DFT results

- NbNiRuPt (Pmmm): r²SCAN lightness (L*) 84, a* coordinate in CIELAB color space 0.00, CIE 1976 b* coordinate 1, C* (CIELAB color) 1
- Fr2KEuBr6 (Fm-3m): r2SCAN+rVV10 energy above the ground-state hull 19 meV per atom, mass per unit volume 4.56 g cm⁻³, heat of formation with spin-orbit effects included -1.956 eV atom⁻¹
- Ba2Pd5Ge4 (Cmce): r²SCAN nearest-neighbour bond length d(Pd–Ge) 2.48 Å, nearest-neighbour bond length d(Ba–Pd) 3.27 Å
- Cu3Ga3Te4Se2 (Cc): HSE calculated minimum direct band gap 1.12 eV, calculated electronic band gap Eg with SOC included 0.92 eV, calculated spin-orbit-corrected direct band-gap energy 0.92 eV
- Tl2Mn2Br7 (P-1): r2SCAN+U+rVV10 volume 31 Å³ per atom
- Ti2O (Pnnm): r²SCAN real permittivity ε′ at 633 nm 8.0, imaginary part of the dielectric constant at a wavelength of 633 nm 22
- Cs2RhF6 (I4/mmm): r²SCAN me* 13.00 mₑ
- VCrRh6 (P-6m2): r²SCAN EFG tensor eigenvalue Vzz for V -0.96 ×10²¹ V/m², V quadrupolar asymmetry parameter ηQ 0.00, magnitude of the V quadrupole coupling constant 1.20 MHz, highest-frequency V NQR line 0.258 MHz, EFG tensor eigenvalue Vzz for Cr -0.20 ×10²¹ V/m², Cr quadrupolar asymmetry parameter ηQ 0.00
- TbCu4Au (F-43m): r²SCAN volume-specific absorption cross-section σ_abs/V of a small sphere in H₂O (400–700 nm) 16 μm²/μm³, volume-specific absorption cross-section σ_abs/V of a small sphere in H₂O (700–1350 nm) 9.3 μm²/μm³
- CaTi2IrO8 (Cmmm): r²SCAN rate of change of the band gap with pressure -0.9 meV/GPa, calculated change in band gap per unit volumetric strain 0.18 eV, calculated volume deformation potential of the minimum direct band gap 0.24 eV, logarithmic volume derivative of the magnetic moment 0.13, bulk modulus 192 GPa
- BaCu2 (I41/amd): r²SCAN shear elastic modulus 19.4 GPa, modulus of elasticity 50.6 GPa, Poisson coefficient 0.30, mass per unit volume 6.00 g cm⁻³, bulk modulus 43.0 GPa, universal elastic anisotropy index 0.02
- Mg2Pd4Au3 (C2/m): r²SCAN calculated electronic band gap Eg with SOC included 0.00 eV
- YCu8In3 (R3m): r²SCAN EFG tensor eigenvalue Vzz for Y -2.50 ×10²¹ V/m², Y quadrupolar asymmetry parameter ηQ 0.00
- AsF5 (P63/mmc): r2SCAN+rVV10 4s orbital population per As atom (occupied states) 0.6, centroid of the occupied As 4s PDOS (E_VBM = 0) -8.07 eV, 4p orbital population per As atom (occupied states) 0.9, centroid of the occupied As 4p PDOS (E_VBM = 0) -4.26 eV, 2p orbital population per F atom (occupied states) 5.5, centroid of the occupied F 2p PDOS (E_VBM = 0) -1.74 eV
- CeLuO3 (Pnma): r2SCAN+U volume 14 Å³ per atom
- KLiScBr5 (C2/c): r2SCAN+rVV10 shifted to the HSE06 gap refractive index in the long-wavelength limit 1.81, electronic contribution to the dielectric constant 3.27, refractive index at a wavelength of 589 nm 1.86, optical birefringence (λ → ∞) 0.013, refractive-index anisotropy at 589 nm 0.014, Abbe number 22
- Cs5BrF4 (C2/m): HSE calculated minimum direct band gap 5.80 eV, calculated electronic band gap Eg with SOC included 5.74 eV
- NH4NaLi2(SO4)2 (C2): r²SCAN 2p orbital population per O atom (occupied states) 5.0, centroid of the occupied O 2p PDOS (E_VBM = 0) -2.68 eV
- Y3Ni2Ga2 (Pbcm): r²SCAN volume 20 Å³ per atom
- beta-BaB2O4: r2SCAN shifted to the HSE06 gap refractive index for 589 nm light polarised normal to the c axis 1.68, index of refraction for c-polarized light (589 nm) 1.58; vs measured: refractive index 1.678 (single crystal, at 589 nm, in the basal plane), refractive index 1.5525 (single crystal, at 589.3 nm, along c)
- Ni2PtAl3 (P-3m1): r²SCAN reflectivity at 450 nm 47 %, reflectivity at 550 nm 36 %, reflectivity at 633 nm 34 %, reflectivity at 650 nm 37 %
- Fr2NaCeF6 (Fm-3m): r2SCAN+U nearest-neighbour bond length d(Ce–F) 2.30 Å, nearest-neighbour bond length d(Na–F) 2.35 Å, nearest-neighbour bond length d(Fr–F) 3.29 Å
- SrMg3GeN4 (I41/a): r²SCAN mean atoms-in-molecules (AIM) charge on Sr 1.50 e, mean atoms-in-molecules (AIM) charge on Mg 1.68 e, mean atoms-in-molecules (AIM) charge on Ge 1.92 e, mean atoms-in-molecules (AIM) charge on N -2.12 e
- Rb2AgCdF6 (I4/mmm): r²SCAN ΔHf -2.4 eV atom⁻¹